DFT results

Compound & Case & Theory & Remark & Core-level C 1s binding-energy shift (relative to C bonded to H, C and N in gaseous imidazole, 1.37 and 1.37 Å from its heavy neighbours) [eV] \\
\hline
dehydrated amorphous SiO$_{2}$ with strained, exposed Si sites and 1.4 free OH/nm² & C atom (bonded to H, C and N; one of 2 alike) of intact adsorbed imidazole, 0.69 nm⁻² coverage & HSE06 ΔSCF on r2SCAN+rVV10 geometries & not checked against measurements; one small patch, and a learned potential made the glass; the surface is metastable, as it has a lower form & 1.84 \\